{"compound": "coincidence interface of Mo(110) with TiN(001)", "system": "coincidence-site match of 12:10 surface cells, θ = 26.2°, TiN strain -1.9%, -4.1%", "method": "DFT (r2SCAN)", "remark": "an idealized interface; the partner is strained, as a thick film wouldn't be", "shortest Mo-N distance across the interface [Å]": 2.19, "shortest Mo-Ti distance across the interface [Å]": 2.70}